Calculated properties

We ran GFN1-xTB (tight binding) on bismuth monotelluride [P6_3/mmc, hexagonal] and found that its total energy with respect to the NaCl-type structure is 310.3 meV/atom.